DFT (PBEsol) predicts that a lone Zn adatom at an A-type step edge on the Zn(0001) surface (remark: the same calculation in r2SCAN+rVV10 missed its lab check on barriers) has a terrace hopping barrier, upper terrace of 0.014 eV, an Ea for hopping along the step foot of 0.205 eV, a step-descent barrier by hopping, from the upper step edge of 0.068 eV, an Ehrlich–Schwöbel barrier via hopping (saddle-point energy at the step minus that on the terrace) of 0.039 eV, an activation energy for step descent via the exchange mechanism, starting at the upper edge of 0.085 eV and an ES barrier for descent by exchange, E_saddle(step) − E_saddle(terrace) of 0.056 eV.